{"compound": "P4/mbm YB4(100) on P63/mmc Sc2O2S(0001)", "method": "r2SCAN+rVV10 with HSE06 band edges", "remark": "this method failed a lab check: a barrier's change between two metals on one substrate", "electron barrier [eV]": 0.89, "hole barrier [eV]": 2.35}
{"compound": "Sr₂PdO₃(001) covered by TbHg(110)", "method": "r2SCAN+rVV10 with HSE06 band edges", "remark": "this method failed a lab check: a barrier's change between two metals on one substrate; 4f levels left out", "electron barrier [eV]": 0.35, "hole barrier [eV]": 1.68}